Relaxed structures from a DFT study of interstitial H in amorphous InGaZnO4 of low density (5.24 g/cm³)

They can include metastable forms and reference structures, such as a clean host or a free molecule. Learned potentials proposed many of the starting structures, and made any amorphous part.

A periodic cell (24 Ga, 1 H, 24 In, 96 O and 24 Zn atoms, charge +1), relaxed in r2SCAN:
169
Lattice="13.4749 0 0 0 13.4749 0 0 0 13.4749" pbc="T T T"
O 8.366 3.649 0.062
In 7.06 5.425 0.231
O 2.782 5.498 0.339
O 9.355 12.263 0.254
O 5.512 7.273 0.385
Zn 12.033 5.895 0.493
O 1.272 8.796 0.491
O 10.838 1.321 0.562
O 13.426 0.12 0.718
O 11.721 3.988 0.823
Zn 10.5 8.8 0.907
O 2.92 0.413 1.011
In 1.353 6.866 1.146
O 10.701 6.946 1.324
O 8.738 9.417 1.359
Zn 0.294 10.116 1.439
In 9.733 2.936 1.489
O 1.379 3.696 1.722
Ga 1.357 13.074 1.741
Zn 11.972 0.621 1.975
O 12.05 9.447 1.997
Zn 8.831 12.899 2.013
O 7.703 5.825 2.103
Zn 4.822 7.023 2.099
O 5.046 5.04 2.227
O 1.512 11.33 2.206
O 13.17 6.214 2.266
O 7.248 11.674 2.301
O 8.697 1.288 2.383
Zn 9.537 5.891 2.52
In 12.976 3.941 2.578
In 3.138 4.374 2.636
O 2.883 6.971 2.579
Ga 3.476 0.876 2.79
Ga 8.379 10.29 2.887
H 8.126 1.583 3.113
O 10.175 4.107 3.102
O 12.177 1.992 3.335
In 11.81 7.608 3.326
O 12.581 12.696 3.267
O 1.855 0.242 3.416
O 3.809 2.548 3.376
O 9.695 11.573 3.384
O 5.014 0.156 3.522
In 6.563 5.016 3.614
In 11.732 10.872 3.589
Ga 6.228 12.277 3.677
O 6.862 3.032 4.062
O 10.031 6.837 4.091
O 5.136 7.238 4.135
In 1.408 11.799 4.327
Zn 5.362 1.949 4.434
Ga 3.236 7.009 4.368
O 8.035 9.297 4.416
O 0.199 10.101 4.436
O 5.45 10.733 4.356
O 13.121 4.215 4.64
O 11.059 9.261 4.571
O 2.923 5.208 4.688
In 11.062 3.257 4.831
O 7.457 12.953 4.943
In 12.494 0.442 4.994
In 6.159 8.755 5.142
O 12.968 7.256 5.161
O 7.812 5.376 5.333
Zn 9.244 12.185 5.283
O 2.321 8.148 5.405
Ga 0.537 8.71 5.545
O 9.452 2.217 5.564
Zn 7.92 3.243 5.625
Ga 9.556 9.196 5.561
Ga 9.544 6.158 5.746
O 2.854 11.661 5.837
Ga 12.689 5.593 5.851
Ga 4.556 11.132 5.902
O 10.821 13.051 5.902
O 0.501 12.844 5.952
O 10.938 5.017 6.069
O 12.237 2.046 6.293
Zn 0.39 3.053 6.322
Ga 3.202 4.506 6.348
O 5.609 1.456 6.371
O 5.047 4.341 6.527
O 4.66 9.412 6.548
Ga 6.787 0.041 6.562
O 9.334 10.682 6.633
O 2.348 2.872 6.661
O 9.69 7.772 6.657
O 6.78 7.763 7.006
O 5.702 12.076 7.009
In 10.157 1.106 7.145
O 0.128 4.795 7.199
In 6.692 5.635 7.152
Zn 2.852 8.751 7.167
O 0.911 9.218 7.319
In 1.853 12.559 7.472
Ga 5.591 2.852 7.567
O 7.353 3.418 7.582
O 8.175 0.325 7.71
O 2.746 5.541 7.835
O 8.749 5.684 7.887
Zn 8.642 7.614 8.222
Zn 5.562 8.683 8.184
Zn 10.053 10.862 8.344
Ga 2.687 2.324 8.425
O 10.168 2.801 8.549
Ga 8.817 4.025 8.664
Ga 1.124 5.024 8.7
O 3.512 11.596 8.733
O 2.273 0.608 8.829
O 3.689 8.265 8.807
Ga 5.327 11.753 8.79
O 4.432 2.742 8.996
In 0.104 9.8 9.049
O 10.381 0.1 9.124
O 5.95 5.795 9.096
O 0.679 11.822 9.191
O 1.499 3.34 9.399
In 3.981 6.293 9.355
O 5.994 10.118 9.383
O 11.672 10.647 9.428
Zn 12.306 12.742 9.525
Ga 8.353 13.197 9.485
O 12.706 1.174 9.655
O 0.419 6.357 9.653
O 8.809 11.409 9.744
O 6.407 12.928 9.659
Ga 11.008 1.788 9.829
O 8.629 8.575 9.803
Ga 7.633 10.094 10.207
O 8.261 4.235 10.378
In 2.528 12.402 10.398
Zn 0.653 2.014 10.555
Zn 3.73 9.102 10.61
Zn 7.004 5.723 10.709
O 3.291 5.136 10.906
O 13.448 8.896 10.988
Zn 5.752 0.467 11.08
In 4.576 3.473 11.148
O 5.032 7.785 11.127
O 8.392 0.576 11.179
Ga 0.682 6.98 11.278
O 2.622 10.482 11.313
O 10.493 2.2 11.544
O 6.135 2.213 11.559
Zn 9.094 8.092 11.645
In 11.822 10.34 11.574
O 4.025 13.34 11.6
In 8.176 2.675 11.705
O 2.308 7.775 11.7
O 11.801 12.565 11.651
O 1.364 0.148 11.76
O 7.434 9.824 12.027
O 0.134 2.9 12.156
O 5.729 4.987 12.16
O 7.843 6.783 12.165
Ga 1.424 9.484 12.272
In 10.075 0.157 12.405
O 3.066 2.632 12.379
In 4.05 6.454 12.466
Zn 6.397 8.271 12.462
O 10.377 9.247 12.455
Ga 13.419 12.761 12.58
Ga 2.944 0.845 12.697
O 0.157 6.083 12.822
O 0.078 10.903 12.798
Zn 11.893 2.694 12.87
In 1.554 4.002 13.062
Zn 8.512 10.642 13.346

A periodic cell (24 Ga, 1 H, 24 In, 96 O and 24 Zn atoms, charge +1), relaxed in HSE06:
169
Lattice="13.4749 0 0 0 13.4749 0 0 0 13.4749" pbc="T T T"
O 8.405 3.651 0.027
In 7.126 5.439 0.157
O 9.303 12.296 0.223
O 2.756 5.51 0.263
O 5.514 7.23 0.378
Zn 12.016 5.905 0.493
O 1.361 8.794 0.49
O 10.866 1.32 0.567
O 13.452 0.063 0.748
O 11.722 3.996 0.856
Zn 10.514 8.822 0.896
O 2.93 0.393 1.04
In 1.34 6.849 1.108
O 10.697 6.968 1.331
O 8.757 9.454 1.355
Zn 0.335 10.09 1.419
In 9.735 2.91 1.473
O 1.426 3.714 1.767
Ga 1.385 13.032 1.771
Zn 12.015 0.634 1.988
O 7.713 5.791 2.042
O 12.082 9.452 1.99
Zn 8.786 12.907 1.993
Zn 4.846 6.988 2.114
O 8.624 1.302 2.315
O 5.043 5.019 2.326
O 13.168 6.217 2.258
O 1.5 11.303 2.278
O 7.228 11.67 2.316
Zn 9.548 5.873 2.495
In 13.011 3.953 2.573
O 2.846 6.83 2.564
Ga 3.467 0.883 2.816
In 3.134 4.404 2.757
Ga 8.384 10.304 2.889
H 8.049 1.626 3.029
O 10.059 4.059 3.11
O 12.19 2.023 3.326
In 11.794 7.601 3.304
O 12.558 12.705 3.308
O 1.859 0.225 3.433
O 3.784 2.547 3.432
O 9.691 11.595 3.372
O 5.008 0.159 3.522
In 6.674 4.858 3.523
In 11.726 10.87 3.566
Ga 6.22 12.285 3.693
O 6.896 2.916 4.056
O 10.04 6.795 4.072
O 5.036 7.394 4.083
Ga 3.194 7.058 4.344
O 8.005 9.314 4.406
O 5.421 10.77 4.384
In 1.383 11.812 4.38
Zn 5.337 1.925 4.472
O 10.983 9.251 4.469
O 0.129 10.161 4.538
O 13.102 4.245 4.619
In 11.061 3.262 4.803
O 2.915 5.261 4.752
In 12.478 0.442 5.021
O 7.45 12.94 4.965
In 6.12 8.796 5.119
O 12.928 7.277 5.155
O 7.799 5.329 5.295
Zn 9.256 12.185 5.28
O 2.272 8.19 5.376
Ga 9.535 9.183 5.532
O 9.48 2.228 5.582
Zn 7.919 3.2 5.639
Ga 0.493 8.722 5.569
Ga 9.531 6.134 5.717
Ga 12.665 5.608 5.838
Ga 4.534 11.155 5.933
O 2.836 11.685 5.875
O 10.814 13.069 5.933
O 0.515 12.904 5.982
O 10.928 5.007 6.054
O 12.244 2.065 6.268
Zn 0.388 3.08 6.309
O 5.618 1.458 6.4
Ga 3.195 4.533 6.389
Ga 6.791 0.038 6.58
O 5.036 4.349 6.562
O 9.672 7.754 6.613
O 4.637 9.431 6.552
O 9.374 10.664 6.61
O 2.35 2.896 6.684
O 6.759 7.76 6.942
O 5.689 12.095 7.03
In 6.69 5.642 7.104
In 10.152 1.12 7.157
O 0.134 4.826 7.171
Zn 2.837 8.733 7.156
O 0.884 9.155 7.354
In 1.862 12.61 7.496
Ga 5.588 2.86 7.584
O 7.347 3.418 7.58
O 8.174 0.335 7.727
O 2.725 5.556 7.868
O 8.736 5.677 7.853
Zn 8.642 7.605 8.188
Zn 5.561 8.674 8.159
Zn 10.062 10.855 8.336
Ga 2.686 2.346 8.445
O 10.168 2.809 8.557
Ga 8.815 4.029 8.645
Ga 1.089 5.04 8.697
O 3.7 8.233 8.788
O 3.529 11.63 8.756
Ga 5.342 11.752 8.81
O 2.29 0.631 8.854
O 4.435 2.755 9.011
In 0.103 9.834 9.044
O 10.394 0.119 9.124
O 5.98 5.871 9.051
O 0.693 11.838 9.187
In 4.006 6.273 9.347
O 6.021 10.11 9.349
O 1.485 3.361 9.395
O 11.686 10.667 9.433
Zn 12.314 12.761 9.542
Ga 8.366 13.198 9.494
O 12.704 1.194 9.692
O 0.316 6.297 9.687
O 8.816 11.411 9.723
O 6.429 12.907 9.695
Ga 11.003 1.799 9.836
O 8.658 8.591 9.759
Ga 7.647 10.092 10.184
O 8.258 4.221 10.358
In 2.542 12.39 10.416
Zn 0.632 2.073 10.566
Zn 3.699 9.065 10.587
Zn 7.012 5.721 10.672
O 3.361 5.107 10.888
O 13.45 8.918 10.962
Zn 5.77 0.428 11.13
O 5.019 7.779 11.138
O 8.441 0.593 11.173
In 4.609 3.447 11.168
Ga 0.639 6.986 11.268
O 2.623 10.469 11.304
O 6.159 2.188 11.559
O 10.517 2.212 11.554
O 2.284 7.757 11.647
Zn 9.114 8.115 11.602
In 11.842 10.336 11.567
O 4.045 13.292 11.636
In 8.189 2.673 11.689
O 11.818 12.556 11.678
O 1.393 0.102 11.797
O 7.452 9.805 12.001
O 5.766 4.973 12.14
O 7.862 6.797 12.123
O 0.178 2.897 12.217
Ga 1.436 9.461 12.258
In 10.103 0.168 12.414
O 3.117 2.583 12.401
In 4.064 6.435 12.446
O 10.409 9.241 12.438
Zn 6.391 8.261 12.457
Ga 13.44 12.73 12.603
Ga 2.967 0.797 12.723
O 0.099 6.176 12.832
O 0.085 10.875 12.804
Zn 11.904 2.728 12.88
In 1.636 3.92 13.124
Zn 8.483 10.657 13.342

A periodic cell (24 Ga, 24 In, 96 O and 24 Zn atoms), relaxed in r2SCAN:
168
Lattice="13.4749 0 0 0 13.4749 0 0 0 13.4749" pbc="T T T"
O 8.151 3.635 0.167
In 6.92 5.464 0.318
O 5.448 7.345 0.348
O 9.391 12.174 0.261
O 2.747 5.432 0.42
O 1.258 8.86 0.488
Zn 12.2 5.917 0.558
O 13.325 0.197 0.756
O 10.593 1.413 0.762
O 12.431 4.029 0.792
O 2.858 0.321 0.926
Zn 10.576 8.739 0.874
In 1.452 6.954 1.186
O 10.812 6.896 1.312
O 8.828 9.321 1.378
Zn 0.282 10.173 1.431
In 9.026 2.667 1.827
Ga 1.292 13.175 1.766
O 1.534 3.498 1.868
Zn 8.638 12.805 1.945
Zn 11.877 0.701 2.041
O 12.071 9.45 1.989
O 7.848 1.033 2.087
O 5.189 5.195 2.125
O 7.784 5.986 2.083
Zn 4.847 7.192 2.102
O 1.436 11.419 2.224
O 13.323 6.285 2.348
O 7.218 11.415 2.29
In 3.386 4.242 2.391
Zn 9.626 5.773 2.421
O 4.354 2.427 2.581
O 2.964 7.331 2.567
Ga 3.595 0.795 2.652
In 13.157 3.897 2.717
O 10.205 3.938 2.898
Ga 8.458 10.172 2.916
Zn 6.211 1.733 2.961
O 5.155 0.025 3.258
In 11.866 7.6 3.324
O 12.56 12.726 3.305
O 1.976 0.305 3.404
O 12.231 1.988 3.448
O 9.677 11.574 3.374
In 6.632 5.235 3.638
In 11.723 10.879 3.564
O 7.14 3.228 3.741
Ga 6.255 12.115 3.66
O 10.177 6.64 4.037
O 5.185 7.201 4.168
Ga 3.25 6.963 4.32
In 1.38 11.843 4.318
O 5.425 10.641 4.4
O 3.034 5.124 4.514
O 8.055 9.231 4.466
O 10.973 9.243 4.468
O 0.185 10.107 4.47
O 13.05 4.256 4.724
In 10.955 3.275 4.801
O 7.452 12.809 4.945
In 12.458 0.467 5.053
In 6.182 8.708 5.226
O 7.745 5.649 5.343
O 12.896 7.289 5.251
Zn 9.271 12.178 5.289
O 2.292 8.004 5.444
O 9.365 2.197 5.557
Zn 7.575 2.76 5.554
Ga 0.546 8.7 5.561
Ga 9.578 9.202 5.606
Ga 9.518 6.169 5.699
O 2.823 11.626 5.822
Ga 12.572 5.625 5.924
Ga 4.522 11.093 5.923
O 0.523 12.908 5.938
O 10.809 13.058 5.968
O 10.843 4.971 6.117
Ga 3.219 4.499 6.249
O 5.965 1.604 6.265
O 12.135 2.083 6.337
Zn 0.287 3.096 6.39
Ga 6.805 0.003 6.536
O 5.046 4.357 6.519
O 2.276 2.918 6.614
O 4.635 9.385 6.592
O 9.728 7.75 6.653
O 9.369 10.678 6.666
O 5.606 12.141 7.004
O 6.783 7.794 7.116
In 10.137 1.154 7.181
In 6.721 5.622 7.181
Zn 2.834 8.682 7.171
O 0.005 4.829 7.278
O 0.918 9.251 7.324
In 1.85 12.547 7.463
Ga 5.596 2.865 7.557
O 7.354 3.472 7.584
O 8.197 0.244 7.704
O 2.736 5.554 7.736
O 8.738 5.714 7.989
Zn 8.646 7.633 8.225
Zn 5.527 8.695 8.258
Ga 2.65 2.346 8.371
Zn 10.035 10.893 8.394
O 10.13 2.804 8.624
Ga 8.784 4.036 8.706
Ga 1.137 5.074 8.668
O 3.487 11.614 8.742
O 2.241 0.631 8.778
O 3.647 8.257 8.832
Ga 5.301 11.786 8.799
O 4.395 2.732 8.948
O 5.925 5.735 9.113
In 0.104 9.815 9.064
O 10.335 0.129 9.191
O 0.654 11.846 9.177
In 3.972 6.272 9.302
O 1.479 3.376 9.357
O 5.995 10.165 9.394
O 11.671 10.678 9.454
Zn 12.278 12.777 9.55
Ga 8.345 13.224 9.519
O 12.66 1.208 9.625
O 0.532 6.472 9.609
O 6.388 12.966 9.65
O 8.657 8.62 9.801
O 8.802 11.439 9.794
Ga 10.962 1.799 9.919
Ga 7.632 10.113 10.226
O 8.224 4.209 10.435
In 2.476 12.433 10.389
Zn 0.581 2.102 10.523
Zn 3.688 9.083 10.641
Zn 6.95 5.686 10.748
O 3.233 5.181 10.867
Zn 5.698 0.508 11.047
O 13.455 8.93 11.006
O 5.011 7.765 11.092
O 8.324 0.603 11.232
In 4.446 3.49 11.183
Ga 0.735 7.015 11.272
O 2.599 10.51 11.3
O 3.952 13.429 11.542
O 6.024 2.249 11.566
Zn 9.065 8.057 11.637
In 11.786 10.388 11.595
O 10.453 2.189 11.651
O 11.738 12.618 11.691
O 1.297 0.148 11.75
In 8.068 2.687 11.79
O 2.333 7.823 11.756
O 7.423 9.819 12.037
O 13.465 2.809 12.15
O 5.636 4.994 12.196
O 7.796 6.771 12.173
Ga 1.396 9.548 12.28
O 2.906 2.695 12.406
Zn 6.365 8.267 12.408
O 10.38 9.207 12.435
In 9.996 0.197 12.507
In 3.987 6.447 12.469
Ga 13.355 12.826 12.613
Ga 2.852 0.895 12.664
O 0.248 6.122 12.808
O 0.038 10.959 12.811
Zn 11.767 2.694 13.067
In 1.268 3.962 13.239
Zn 8.546 10.542 13.376
